First-principles data

Rh5Te (P4/nmm) was studied in DFT-r2SCAN, where its density equals 10.22 g/cm³, its energy above competing phases equals 27 meV/atom, its cohesive energy equals 5.01 eV/atom and its states at Fermi level equals 0.80 per eV per atom.
Within DFT-r2SCAN, wurtz-kesterite Cu2GeO4Zn is found to have a density of 5.81 g/cm³, an energy above competing phases of 141 meV/atom and a cohesive energy of 4.22 eV/atom.
Cl2LiNa (R-3m) was studied in DFT-r2SCAN, where its density equals 2.16 g/cm³, its energy above competing phases equals 14 meV/atom and its cohesive energy equals 3.38 eV/atom.
Within DFT-PBE, Ga6ThU (Fm-3m) is found to have a density of 8.95 g/cm³, an energy above competing phases of 39 meV/atom, a cohesive energy of 3.89 eV/atom and a states at Fermi level of 0.71 per eV per atom.